1. (100) HfTiMo2Si4 surface [C2/m, No. 12], 18.8 Å film: r²SCAN mean distance to the closest neighbouring atom 2.496 Å, distance between the top and bottom atomic planes of the slab 17.49 Å, separation of the closest pair of atoms 2.358 Å
2. Sb4S3Te3, Pb substituting for Sb (site 2 of 2) in a sheet, 1 in 8: optB88-vdW calculated largest gap near EF 0.795 eV, calculated E_LUMO − E_HOMO 0.000 eV
3. (11-20) FePd surface [R-3m, No. 166], 8.1 Å film: GGA-PBEsol net magnetization 1.7 μB per atom
4. CdI2-type MgI2 [P-3m1], neutral Mg vacancy, 27-atom cell: LDA (remark: doubtful) net spin magnetization integrated over the cell 0.000 μ_B